First-principles data

r²SCAN gives Co1 Os1 Re3 (Pmma) a V/N of 13.8 Å³/atom.
r²SCAN gives ordered Ba0.5Sr0.5F2 (P4/mmm) a V/N of 17.9 Å³/atom.